Simulation summary

When holes in the valence band of B2 ZrRu is calculated with r²SCAN + spin-orbit coupling (remark: The undoped crystal's own electrons and holes change the coefficient by 10 μV/K or more up to 10²¹ per cm³ at 300 K, up to 10²¹ at 600 K and up to 10²¹ at 900 K, and the second set's often at heavier doping and lower temperature too. Those values hang on the overlap, and on giving electrons and holes the same relaxation time. HSE06 gives these bands no gap), the peak thermoelectric power factor per relaxation time at 300 K is 0.98 ×10¹⁰ W/(m K² s), the peak thermoelectric power factor per relaxation time at 600 K is 3.4 ×10¹⁰ W/(m K² s) and the peak thermoelectric power factor per relaxation time at 900 K is 5.9 ×10¹⁰ W/(m K² s).
When electrons in BaSb2B4O12 in C2/c is calculated with HSE06 + spin-orbit coupling, the peak thermoelectric power factor per relaxation time at 300 K is 3.3 ×10¹⁰ W/(m K² s), the peak thermoelectric power factor per relaxation time at 600 K is 9.6 ×10¹⁰ W/(m K² s) and the peak thermoelectric power factor per relaxation time at 900 K is 15 ×10¹⁰ W/(m K² s).
We ran HSE06 + spin-orbit coupling on holes in the valence band of monoclinic Sr2CrO5 in C2/m and found that its peak thermoelectric power factor per relaxation time at 300 K is 14 ×10¹⁰ W/(m K² s), its peak thermoelectric power factor per relaxation time at 600 K is 21 ×10¹⁰ W/(m K² s) and its peak thermoelectric power factor per relaxation time at 900 K is 25 ×10¹⁰ W/(m K² s).
When holes in the valence band of tetragonal MgHgZn2Se4 in I-42m is calculated with r²SCAN + spin-orbit coupling, the peak thermoelectric power factor per relaxation time at 300 K is 7.9 ×10¹⁰ W/(m K² s), the peak thermoelectric power factor per relaxation time at 600 K is 29 ×10¹⁰ W/(m K² s) and the peak thermoelectric power factor per relaxation time at 900 K is 53 ×10¹⁰ W/(m K² s).